DFT results

We ran G₀W₀@r2SCAN on rhombohedral Li1 Pd2 [R-3m, No. 166] (start: r²SCAN) and found that its Fermi-level renormalisation factor Z from single-shot GW on r²SCAN is 0.65, its G0W0 band narrowing at the Fermi level (r2SCAN starting point) is 9 % and its occupied bandwidth from G₀W₀ on top of r²SCAN is 6.33 eV.